DFT results

[PBEsol] NaZnCoH6 (#149): effective mass of electrons = 0.89 m_0
[r2SCAN] barium aluminum tantalate (#225): effective mass of electrons = 0.92 m_0
[WC] CaCd2S3 (C2/m), on the lattice of CaMg2S3: effective mass of electrons = 0.41 m_0
[PBEsol] SrMoO4 (I41/amd): effective mass of electrons = 1.16 m_0
[HSE06] Cs3NbSe2Te2 (#42): effective mass of electrons = 0.94 m_0
[r²SCAN+rVV10] C14H18Br2At2N2 (#2), pressure: 4.5 GPa: effective mass of electrons = 3.39 m_0
[HSE06] Lu2ZnPtO6 (#12) (remark: doubtful: two programs disagree under PBEsol): effective mass of electrons = 1.51 m_0
[r2SCAN] BaLa2MgS5 (I4/mcm), -2% uniaxial strain along [110]: effective mass of electrons = 0.53 m_0
[r2SCAN] Li2Ta2SeTe3 (#156), pressure: 4 GPa: effective mass of electrons = 0.44 m_0
[PBEsol] PbMg2Zn2SeTe4 (#8): effective mass of electrons = 0.22 m_0
[rVV10] Sn6H16O4P2 (#2) (remark: doubtful: it relaxed to a cell whose proportions differ from the given one's by over 8%): effective mass of electrons = 0.52 m_0
[PBEsol] SrZrIrAl (#216): effective mass of electrons = 0.23 m_0
[r2SCAN] NiHgF6 (#148) (remark: doubtful): effective mass of electrons = 4.41 m_0
[TASK] AgCd2GaS4 (Pmn21), -4.5% biaxial strain in the (001) plane, other dimensions held: effective mass of electrons = 0.22 m_0
[LDA] KSnAs (P63mc), on the lattice of KSnSb (remark: doubtful: the gap is so narrow that the bands may be inverted): effective mass of electrons = 0.18 m_0
[HSE12s] Al4SnSb2Se (#121), lattice parameters set to Ga4SnSb2Se values: effective mass of electrons = 0.19 m_0
[LAK] BaHTeI (P63mc): effective mass of electrons = 0.70 m_0
[LDA] C9H7N5 (P-1), at 4.5 GPa: effective mass of electrons = 3.07 m_0
[r2SCAN] rhombohedral LaAlO3 (R-3c), +4.5% shear strain between [0001] and [11-20]: effective mass of electrons = 0.60 m_0
[r²SCAN+D3(BJ)] C4H5F3O3 (#2), pressure: 6 GPa (remark: doubtful): effective mass of electrons = 4.36 m_0
[PBEsol] LaAlSiO5 (C2/c) (remark: doubtful): effective mass of electrons = 0.62 m_0
[MS1] Si7Ge2Sn5 (#160) (remark: doubtful: the gap is so narrow that the bands may be inverted): effective mass of electrons = 0.12 m_0
[r²SCAN+D4] C2N2Se3 (#62), pressure: 3 GPa: effective mass of electrons = 0.61 m_0
[LDA] aluminum orthoarsenate (#63): effective mass of electrons = 0.39 m_0
[r2SCAN] wurtzite cadmium(II) telluride, [0001]–[11-20] shear strain: +3%: effective mass of electrons = 0.09 m_0 [expt.: unstrained CdTe (F-43m): electron mass 0.095 m_e]
[AM05+U] K2BaMnV2O8 (P-3m1): effective mass of electrons = 2.19 m_0
[PBEsol] LiZnBN2 (#119): effective mass of electrons = 0.44 m_0
[HSE06+D3] SnH3Cl (#36), pressure: 1 GPa: effective mass of electrons = 0.46 m_0
[PBEsol] MgZnSn2O6 (R3): effective mass of electrons = 0.24 m_0
[mTASK] Mg4ZnSe5 (R3m): effective mass of electrons = 0.27 m_0
[vdW-DF-C09] NaBaHgBi (#216), +1.5% (111) biaxial strain (remark: doubtful): effective mass of electrons = 0.27 m_0
[N12] Au2ZnSiS4 (#7): effective mass of electrons = 0.53 m_0